Simulation summary

Mo1 Si1 V2 in P4₂/mmc, neutral vacant silicon site (Va_Si), 32-atom supercell, elemental reference states by r2SCAN+D3(BJ)-ATM (remark: doubtful: it includes the strain energy of another functional's geometry) → energy of formation 5.58 eV
Mg1 Nb2 O6 in P2₁/c, neutral vacant oxygen site (Va_O) (site 3 of 3), 36-atom supercell, elemental reference states by r2SCAN (remark: doubtful) → energy of formation 6.47 eV
Pd1 Sb5 Ti10 in C2, neutral palladium on the titanium site (Pd_Ti) (6-fold site), 32-atom supercell, elemental reference states by PBEsol → energy of formation 0.54 eV
Cu1 Ga1 Hg2 Te4 in I4̄, neutral tellurium on the mercury site (Te_Hg) (site 1 of 2), 32-atom supercell, elemental reference states by r2SCAN+SOC (remark: doubtful: it includes the strain energy of another functional's geometry) → energy of formation 1.76 eV